Computed values

Crystal & Symmetry & System & Method & Remark & Result \\
\hline
alpha-quartz GeO2 & P3121 & F on O's site next to F on O's site, in its lowest form at each charge & DD-r2SCAN & the pair may not be bound; its two charges lie on unlike sites or axes; not checked against measurements & (2+/0) charge transition level above the VBM 4.38 eV; pressure dependence of the (+2/0) level above EV, d(ET − EV)/dP 30 meV/GPa; shift per unit pressure of the (+2/0) trap depth measured from the conduction band edge, EC − ET 18 meV/GPa \\
Pt-adatom defect on free-standing monolayer PdSe2 in the pentagonal phase & - & - & r2SCAN+rVV10 with spin–orbit coupling & such values missed their lab check & (-/2-) charge transition level above the VBM 2.35 eV; (-/2-) charge transition level below the CBM -0.75 eV; ε(-1/-2) − E_vac -3.26 eV \\
3C-SiC & F-43m & interstitial C, net spin 0 μB at charge +2 and 1 μB at charge +1 & DD-r2SCAN & - & (2+/+) charge transition level above the VBM 1.13 eV; (2+/+) charge transition level below the CBM 1.47 eV \\
zinc-blende AlAs & F-43m & Mn on Al's site, in its lowest form at each charge & DD-r2SCAN & not checked against measurements & (+/0) charge transition level above the VBM 0.14 eV; pressure dependence of the (+1/0) level above EV, d(ET − EV)/dP 5 meV/GPa; shift per unit pressure of the (+1/0) trap depth measured from the conduction band edge, EC − ET -23 meV/GPa \\